| formula | case | theory | remark | impurity segregation energy at the preferred site with respect to an interstitial position in bulk Ir (negative = exothermic) [eV] |
|---|---|---|---|---|
| C at the fcc Ir Σ5 (310)[001] symmetric tilt GB | A = 0.94 nm² per solute | r2SCAN meta-GGA | this method missed its lab check | -1.92 |
| H segregant at the N-terminated Ir(111)/TiN(111) coincidence interface | solute coverage 1 atom per 1.02 nm², 16:13 coincidence cell, 13.9° rotation, TiN strained 0.8% and 0.8% | DFT (PBEsol) | not checked against measurements; an idealized interface, with no sites tried inside the TiN | -1.09 |